monoclinic CuAl (space group No. 12), copper-site magnesium (Mg(Cu)), Wyckoff position 2a of Cu, monoclinic cell with β = 125°
functional: DFT-PBEsol
remark: not checked against measurements
formation energy relative to the most stable Mg site in the extreme Cu-rich limit, where a native defect has zero formation energy: 1.31 eV
formation energy relative to the most stable Mg site in the extreme Al-rich limit, where a native defect has zero formation energy: 0.38 eV
ΔE_f relative to the most stable Mg site (midpoint chemical potentials): 0.84 eV

cubic CoSi2 (space group No. 225), cobalt-site magnesium (Mg(Co))
functional: RPBE
remark: not checked against measurements
formation energy relative to the most stable Mg site in the extreme Co-rich limit, where a native defect has zero formation energy: 1.78 eV
formation energy relative to the most stable Mg site in the extreme Si-rich limit, where a native defect has zero formation energy: 0.51 eV
ΔE_f relative to the most stable Mg site (midpoint chemical potentials): 1.10 eV